Computed values

Within DFT (PBE), Fe6Co2PtNi3 [Pm] (+2.4% biaxial strain in the (001) plane, other dimensions held) is found to have a magnetic moment of 1.81 μB/atom.

BaCaTi2O6 [Fm-3m] (+0.75% biaxial strain in the (111) plane) was studied in DFT (r2SCAN) (remark: doubtful: the result may have an error that comes from the set-up or the analysis), where its hole mass (harmonic mean over directions) equals 1.244 m_e.

Within SCAN, K$_2$NCl [No. 187] is found to have a density of states within about 0.2 eV of the Fermi level of 0.758 states/eV per atom.

A sheet of InGaS2 (+3% uniaxial strain in its plane, at right angles to a shortest lattice vector) was studied in PBE0@PBE, where its calculated smallest direct gap equals 3.411 eV.

Within AM05, ordered InAs$_{0.75}$P$_{0.25}$ [No. 215] (uniaxially strained by +1.5% along [001]) is found to have a volume of 28.1 Å³/atom.

Within DFT (PBE), Nb$_2$WMoO$_8$ [No. 12] ((100) biaxial strain, ε$_∥$ = +2.4%, ε$_⊥$ = 0) is found to have a calculated band gap of 0.00 eV.

Within DFT (LDA), HfSn$_2$O$_6$ [No. 164] is found to have a hole mass (harmonic mean over directions) of 1.319 m_e.

beta-cobalt aluminide (uniaxially strained by -1% along [111]) was studied in DFT (PBE), where its volume equals 11.5 Å³/atom.